[r2SCAN+rVV10] K2Cr2UTe6 (space group C2/m): net spin moment = 0.7 μB per atom
[r2SCAN+U] BiCrO3 (bismuth chromite) (space group R3c, rhombohedral): net spin moment = 0.0 μB per atom [observed: BiCrO3 (C2/c): saturation moment per atom 0.01 μB (in a saturating field, approximate weak net moment of antiferromagnet, below 120 K)]
[r2SCAN+U] NiAu2GeO4 (space group P2/m, monoclinic): net spin moment = 0.0 μB per atom
[DFT (r2SCAN)] V5Cr4Zn (space group P4/mmm): net spin moment = 0.0 μB per atom